[optB86b-vdW] Cu1 Zr2, thin film exposing the (001) face, roughly 11 Å in thickness, outermost Zr sites occupied by Ti: work function = 3.97 eV
[HSE06@PBE] Au1 I4 Li1 (space group P21/c, monoclinic), free-standing 2D crystal, N = 2 layers: ionization energy = 6.57 eV
[HSE06@PBE] Cs1 K1 Te3 (space group Cmc21, orthorhombic), (110) surface, film thickness 13.9 Å: electron affinity = 3.53 eV
[optB88-vdW] 3R-niobium disulfide, free-standing 2D crystal, 1L: density of states within about 0.2 eV of the Fermi level = 0.882 states/eV per atom
[PBEsol] Ti2WMoSi4 (space group Pmm2), under +1.5% of biaxial strain in the (001) plane (on the ordered crystal's own axes): lattice constant a = 3.095 Å, lattice constant b = 8.126 Å, lattice constant c = 4.619 Å
[PBEsol] In2 N4 Sc1 Y1 (space group Pmmm, orthorhombic): lattice constant a = 3.284 Å, lattice constant b = 4.705 Å, lattice constant c = 6.585 Å
[GFN1-xTB (tight binding)] SiGe (space group C2/m), Sb substituting for Ge (site 3 of 3), 8.33% Sb: calculated widest gap near the Fermi level = 0.263 eV, calculated gap between filled and empty levels = 0.000 eV; vs expt.: Si0.5Ge0.5 (alloy, amorphous): optical gap = 1.43 eV (film, hydrogenated a-Si,Ge:H, about 50 at.% Ge, magnetron sputtered, Tauc plot)
[PBEsol] ordered Ta0.5Nb0.5Te4 (space group P422, tetragonal): lattice constant a = 6.476 Å, lattice constant c = 6.772 Å, density = 7.569 g/cm³, mean distance to the nearest neighbour = 2.861 Å, shortest distance between two atoms = 2.861 Å
[r2SCAN] In5AlAs6 (space group P1), Ge substituting for As (site 4 of 6), 1 in 12: lattice constant a = 4.224 Å, lattice constant b = 7.457 Å, lattice constant c = 11.31 Å, mean distance from the doped site to its 4 nearest neighbours = 2.584 Å, change in volume per atom = 0.206 %
[r2SCAN] ordered Mo0.5W0.5Se1.5Te0.5, free-standing 2D crystal: hole mass (harmonic mean over directions) = 0.530 m_e, energy of mixing from W2Se3Te and Mo2Se3Te as such sheets = -0.028 meV/atom
[PBE] TaW2 (space group P-3m1), (10-10) surface, 3.9 Å film: density of states within about 0.2 eV of the Fermi level = 1.202 states/eV per atom
[PET-OMat-S (machine-learned potential)] AlBN2 (space group P3m1), (11-20) surface, 7.2 Å film: surface energy = 1.02 J/m²